When Y4MnS7 (yttrium manganese sulfide) (space group Cm, no. 8) is calculated with r²SCAN, the mean electron mass is 0.64 electron masses.
When Ba4UTi3O12 (barium uranium titanium oxide) (space group I4/mmm, no. 139) is calculated with r2SCAN+U, the electron density of states mass is 3.0 m_e, the effective density of conduction states at 300 K is 1.3e+20 per cm³, the distance to the next conduction band of its spin is 0.00 eV, the hole mass is 1.6 m_e, the hole density of states mass is 2.8 m_e and the effective density of valence states at 300 K is 1.2e+20 per cm³.
When Cd2Sb2O7 (cadmium pyroantimonate) (space group Fd-3m, no. 227) is calculated with r²SCAN, the electrons per atom (filled shells, O 2p) is 5.1 and the band centre from the valence band top (filled shells, O 2p) is -2.87 eV.
We ran r²SCAN on monoclinic silver orthovanadate and found that its electron mass (at 26° from the normal to the ab plane) is 0.95 m_e, its electron mass (at 26° from a) is 1.9 m_e and its electron mass (along b) is 3.8 m_e.
We ran r²SCAN on Ba3SrGa (space group P42/mnm) and found that its mean Bader charge (Ba) is 0.53 e, its mean Bader charge (Sr) is 0.10 e and its mean Bader charge (Ga) is -1.69 e.
We ran r²SCAN on Y2CoIr3P4 (space group P-4m2) and found that its sizes of spin moments (with spin-orbit coupling, Co) is 1.20 μB.
We ran r2SCAN+rVV10 on P4O6Se (space group P21/c, no. 14) and found that its calculated band gap is 3.3 eV.
When BaYAgS3 (barium yttrium silver sulfide) (space group C2/m, no. 12) is calculated with r2SCAN+rVV10, the band centre from the valence band top (filled shells, S 3p) is -2.52 eV.
When GeOF2 (space group P21, no. 4) is calculated with r2SCAN+rVV10, the mean electron mass is 0.58 electron masses.
When MgMn5Cr(PO4)6 (space group P1) is calculated with r2SCAN+U, the mean electron mass is 2.40 electron masses.
We ran r²SCAN on ScRh4Zn3 (space group R-3m) (remark: metallic, and in good metals electrons carry most of the heat) and found that its bulk over shear modulus is 2.46, its longitudinal sound speed is 5.37 km/s, its transverse sound speed is 2.76 km/s, its mean sound speed is 3.09 km/s, its Debye temperature is 382 K and its minimum lattice thermal conductivity is 1.0 W/(m K).
We ran r²SCAN on MnAg2GeS4 (space group I-4, no. 82) and found that its shear modulus is 15.7 GPa, its Young's modulus is 43.3 GPa, its Poisson ratio is 0.38, its density is 4.43 g/cm³, its hydrostatic bulk modulus is 61.4 GPa and its universal anisotropy index is 0.74.